Calculated properties

## gas-phase ion-pair formation e⁻ + SnCl3(NHtBu) → SnCl2(NHtBu)⁺ + Cl⁻ + e⁻
ωB97M-V//ωB97X-D3(BJ) results
remark: not checked against measurements
E_th (thermochemical, 0 K): 7.69 eV

## dissociative attachment process e + MoO₂(NH₂) → O + MoO(NH₂)⁻ in the gas phase
CCSD(T)//ωB97X-D3(BJ) results
remark: not checked against measurements; some of this molecule's thresholds have a large triples correction
E_th (thermochemical, 0 K): 5.73 eV